{"formula": "NbMo₂Te₆", "sg": "C2/m", "case": "fixed Mo₂VTe₆ cell", "xc": "HSE06", "calculated energy gap [eV]": 0.0}
{"formula": "C₁₀H₁₀F₆ClN₂P", "sg": "C2/m", "case": "under +4.5% shear between [100] and [010]", "xc": "rVV10", "E_strained − E_unstrained [meV atom⁻¹]": 0.093, "τ_shear [GPa]": 0.056}
{"formula": "SiSe", "sg": "P6₃mc", "xc": "LDA", "ΔE relative to Cmc21 [meV atom⁻¹]": 466.3}
{"formula": "IrY₆O₁₂", "sg": "R3̄", "case": "uniaxial strain ∥ [0001]: +4.5%, transverse dimensions constant", "xc": "HSE06", "calculated energy gap [eV]": 2.1}
{"formula": "NiBaO₂", "sg": "Cmcm", "case": "+1.6% (100) biaxial strain", "xc": "HSE06", "calculated energy gap [eV]": 3.0}
{"formula": "TiCoRuNb", "sg": "F4̄3m", "xc": "LDA", "remark": "not the ground state", "near-Fermi-level density of states (DOS, window half-width ≈ 0.2 eV) [states/eV per atom]": 1.039, "mean magnitude of the group velocity on the Fermi surface [10⁵ m/s]": 2.785, "spin polarization near the Fermi level [%]": 1.25, "maximum local spin moment [μB]": 0.947}
{"formula": "Al₃B₃N₄P₂", "sg": "P3m1", "xc": "r²SCAN+rVV10", "density ρ [g/cc]": 3.031, "⟨dNN⟩ [Å]": 1.732, "unit cell dimension a [Å]": 2.901, "c lattice constant [Å]": 17.39, "average distance from the Al site to its first coordination shell [Å]": 1.832}
{"formula": "La2FeAlO6", "sg": "C2/m", "case": "+1% biaxial strain in the (001) plane", "xc": "r2SCAN", "net spin moment [μ_B/atom]": 0.5}
{"formula": "CH₃F₂NOS", "sg": "P1̄", "case": "under 1 GPa pressure", "xc": "r²SCAN+D3(BJ)", "electron effective mass m* [mₑ]": 1.08}
{"formula": "LaV2Si2C", "sg": "P4/mmm", "case": "+2.4% shear strain between [100] and [001]", "xc": "WC", "calculated energy gap [eV]": 0.0}
{"formula": "Al₄NiRu₂", "sg": "R3̄m", "xc": "LAK", "cell volume per atom [Å^3/atom]": 14}
{"formula": "ordered Sn₀.₁Si₀.₄Ge₀.₅", "sg": "Imm2", "case": "under +2.25% shear between [100] and [001]", "xc": "r2SCAN", "⟨dNN⟩ [Å]": 2.423, "shortest center-to-vertex distance in the Sn coordination polyhedron [Å]": 2.539, "longest center-to-vertex distance in the Sn coordination polyhedron [Å]": 2.564}
{"formula": "W₅Ta₄", "sg": "P3̄m1", "xc": "LDA (VWN)", "near-Fermi-level density of states (DOS, window half-width ≈ 0.2 eV) [states/eV per atom]": 0.603}
{"formula": "TiCoNi", "sg": "I4mm", "case": "at 7.5 GPa", "xc": "PBEsol", "near-Fermi-level density of states (DOS, window half-width ≈ 0.2 eV) [states/eV per atom]": 1.080, "mean magnitude of the group velocity on the Fermi surface [10⁵ m/s]": 1.682, "spin polarization near the Fermi level [%]": -31.15, "maximum local spin moment [μB]": 0.717}
{"formula": "ReSnTeS2Se", "sg": "Cm", "case": "+1.5% biaxial strain in the (010) plane", "xc": "vdW-DF", "near-Fermi-level density of states (DOS, window half-width ≈ 0.4 eV) [states/eV per atom]": 0.405}
{"formula": "InRuCaBaO₆", "sg": "F4̄3m", "xc": "rVV10", "remark": "not the ground state", "calculated energy gap [eV]": 0.5}
{"formula": "NiCoNb₂Si₂", "sg": "R3̄m", "xc": "PBEsol", "near-Fermi-level density of states (DOS, window half-width ≈ 0.2 eV) [states/eV per atom]": 0.964, "G_Hill [GPa]": 56.68, "Young's modulus (Voigt–Reuss–Hill average) [GPa]": 153.9, "elastic stiffness c11 [GPa]": 257.3, "elastic stiffness c12 [GPa]": 137.6, "elastic stiffness c13 [GPa]": 145.8}
{"formula": "AlTaNb₂", "sg": "P4/mmm", "xc": "r2SCAN", "bulk modulus K [GPa]": 174}
{"formula": "PdPtCo₆", "sg": "P4/mmm", "case": "uniaxial strain ∥ [110]: +3.6%, transverse dimensions constant", "xc": "LDA", "net spin moment [μ_B/atom]": 1.4}
{"formula": "hcp Cu", "xc": "MS2", "near-Fermi-level density of states (DOS, window half-width ≈ 0.2 eV) [states/eV per atom]": 0.322, "mean magnitude of the group velocity on the Fermi surface [10⁵ m/s]": 9.980}
{"formula": "L12 YPd3", "sg": "Pm-3m", "xc": "rev-vdW-DF2", "elastic stiffness c44 [GPa]": 74.66, "νH": 0.311, "speed of sound (longitudinal, polycrystalline) [km s⁻¹]": 4.692, "transverse sound velocity vt of the polycrystalline aggregate [km s⁻¹]": 2.458, "Debye characteristic temperature from elastic data [K]": 316.6, "expt.": "Debye temperature 312 K (polycrystal, calorimetric, low-temperature specific heat)"}
{"formula": "PtSi2O4", "sg": "P21/c", "case": "-1% uniaxial strain along [100]", "xc": "r²SCAN+rVV10", "unit cell dimension a [Å]": 4.625, "b lattice parameter [Å]": 5.691, "c lattice constant [Å]": 6.214, "density ρ [g/cc]": 7.154, "⟨dNN⟩ [Å]": 1.792, "shortest center-to-vertex distance in the O coordination polyhedron [Å]": 1.754}
{"formula": "Sn₂PSe₂", "sg": "R3̄m", "case": "+1.6% strain applied along the [112̄0] axis", "xc": "HSE06+D3(BJ)", "near-Fermi-level density of states (DOS, window half-width ≈ 0.2 eV) [states/eV per atom]": 0.190}
{"formula": "Ni₃CoSiGe", "sg": "P3m1", "xc": "PBEsol", "cell volume per atom [Å^3/atom]": 11}
{"formula": "Li₃N", "sg": "Pm3̄m", "xc": "B1WC", "median photon energy of the optical transitions [eV]": 4.406}
{"formula": "CuO", "sg": "Cmce", "case": "+0.5% strain applied along the [100] axis", "xc": "r2SCAN", "unit cell dimension a [Å]": 3.911, "b lattice parameter [Å]": 5.386, "c lattice constant [Å]": 7.806, "density ρ [g/cc]": 6.426, "⟨dNN⟩ [Å]": 1.956, "shortest center-to-vertex distance in the O coordination polyhedron [Å]": 1.956, "expt.": "unstrained CuO (monoclinic, C2/c): density 6.45 g/cm³ (293 K)"}
{"formula": "In₃Co₃Pd₂", "sg": "P6̄2m", "xc": "r2SCAN", "near-Fermi-level density of states (DOS, window half-width ≈ 0.2 eV) [states/eV per atom]": 0.486, "spin polarization near the Fermi level [%]": -31.11, "maximum local spin moment [μB]": 1.724}
{"formula": "Ni12In3Sn", "sg": "P4/mmm", "xc": "SevenNet-l3i5 (machine-learned potential)", "cell volume per atom [Å^3/atom]": 13}
{"formula": "ordered Sr₀.₅Ca₀.₅PdO₃", "sg": "Amm2", "case": "-2.4% strain applied along the [010] axis", "xc": "PBEsol", "hole effective mass mh* harmonically averaged over directions [mₑ]": 2.100, "E_strained − E_unstrained [meV atom⁻¹]": 5.849, "uniaxial stress (+ tensile, − compressive) [GPa]": -6.625}
{"formula": "Bi₅AlBa₂", "sg": "I4mm", "xc": "r2SCAN", "E_f [eV/atom]": -0.5}
{"formula": "CdAu₄Hf", "sg": "C2/m", "xc": "r2SCAN", "frequency of the lowest Γ-point optical mode (negative values denote imaginary frequencies) [cm⁻¹]": 66.69}
{"formula": "C8H10", "sg": "P21/c", "xc": "HSE06+BSE", "binding energy E_bind of the lowest momentum-direct exciton [eV]": 2.060, "photon energy of the first optically allowed exciton resonance [eV]": 4.588, "refractive index at 589 nm including excitonic effects": 1.778}